DFT results

Calculations on BaSrO2 (space group #194) with evGW0 yield a calculated E_gap of 5.0 eV.